Calculations on L21 ScNi2Ga with DFT-r2SCAN yield an elastic shear modulus of 56.6 GPa and a Young's modulus (Y) of 150 GPa.

With DFT-r2SCAN, we obtain for barium nickel phosphide (BaNiP2) [No. 63] an elastic shear modulus of 22 GPa and a Young's modulus (Y) of 56 GPa.

With DFT-r2SCAN, we obtain for magnesium rhodium arsenide (MgRh6As4) [No. 187] an elastic shear modulus of 56 GPa and a Young's modulus (Y) of 154 GPa.

Calculations on iron beryllium silicide (Fe2BeSi) [No. 129] with DFT-r2SCAN yield an elastic shear modulus of 108 GPa and a Young's modulus (Y) of 271 GPa.

With DFT-PBE, we obtain for Nb2SiB [No. 166] an elastic shear modulus of 90 GPa and a Young's modulus (Y) of 231 GPa.

With DFT-PBE, we obtain for Gd2O2Se [P-3m1] an elastic shear modulus of 56 GPa and a Young's modulus (Y) of 143 GPa.

Calculations on YbCoGa5 [P4/mmm] with DFT-r2SCAN yield an elastic shear modulus of 64 GPa and a Young's modulus (Y) of 156 GPa.

Calculations on intermetallic Gd2NiCu3 [No. 26] with DFT-PBE yield an elastic shear modulus of 23 GPa and a Young's modulus (Y) of 63 GPa.

Calculations on L21 Fe2TaGa with DFT-r2SCAN yield an elastic shear modulus of 98.7 GPa and a Young's modulus (Y) of 246 GPa.

Calculations on scandium nickel boride (ScNi2B2) [No. 15] with DFT-r2SCAN yield an elastic shear modulus of 66 GPa and a Young's modulus (Y) of 177 GPa.

Calculations on Li2CO3 [Cc] with DFT-r2SCAN yield an elastic shear modulus of 14 GPa and a Young's modulus (Y) of 37 GPa.

Calculations on copper oxide (Cu3O4) [No. 223] with DFT-PBE yield an elastic shear modulus of 20 GPa and a Young's modulus (Y) of 57 GPa.

Calculations on TlSbSe2 [P21/m] with r²SCAN+rVV10 yield an elastic shear modulus of 15 GPa and a Young's modulus (Y) of 39 GPa.

Calculations on LiTcGe4 [I4/mcm] (no spin) with DFT-r2SCAN yield an elastic shear modulus of 52 GPa and a Young's modulus (Y) of 125 GPa.

Calculations on Hf2Al3C3N [P63/mmc] with DFT-PBE yield an elastic shear modulus of 125 GPa and a Young's modulus (Y) of 308 GPa.

With DFT-r2SCAN, we obtain for titanium iron silicide (TiFeSi) [No. 189] an elastic shear modulus of 99.5 GPa and a Young's modulus (Y) of 247 GPa.

With r²SCAN+rVV10, we obtain for Sc2CF2 [No. 166] an elastic shear modulus of 40.9 GPa and a Young's modulus (Y) of 101 GPa.

With DFT-r2SCAN, we obtain for intermetallic LuPdPb [No. 189] an elastic shear modulus of 43 GPa and a Young's modulus (Y) of 112 GPa.

Calculations on sodium barium tungsten oxide (Na2Ba2W3O12) [No. 1] with DFT-r2SCAN yield an elastic shear modulus of 14.8 GPa and a Young's modulus (Y) of 39 GPa.

With r²SCAN+rVV10, we obtain for ordered In0.5Al0.5Te [No. 108] an elastic shear modulus of 17 GPa and a Young's modulus (Y) of 42 GPa.

With DFT-r2SCAN, we obtain for NiTi2N2 [I4/mmm] an elastic shear modulus of 155 GPa and a Young's modulus (Y) of 388 GPa.

With DFT-r2SCAN, we obtain for intermetallic GdIr2Be2 [No. 139] an elastic shear modulus of 63.1 GPa and a Young's modulus (Y) of 160 GPa.

With DFT-r2SCAN, we obtain for Sr2Cu3O4Cl2 [I4/mmm] an elastic shear modulus of 32 GPa and a Young's modulus (Y) of 83 GPa.

With DFT-r2SCAN, we obtain for ScC6 [R-3m] an elastic shear modulus of 141 GPa and a Young's modulus (Y) of 349 GPa.